r2SCAN run on W2CrSi2C5 (P3m1) finished: net magnetization = 0.17 Bohr magnetons per atom
SCAN run on Sc2GeSe (#166) finished: average DOS within approximately ±0.2 eV of the Fermi level = 0.170 states/eV per atom, average Fermi velocity = 5.583 10⁵ m/s